| Formula | Space group | Method | Remark | ΔH$_{mix}$ relative to GaN (Fm$\bar{3}$m) and GaAs (Fm$\bar{3}$m) [meV/atom] |
|---|---|---|---|---|
| Ga$_{8}$AsN$_{7}$ | Fm$\bar{3}$m | PET-OMat-S (machine-learned potential) | doubtful: the cell and its end members may not have kept one structure | 256.2 |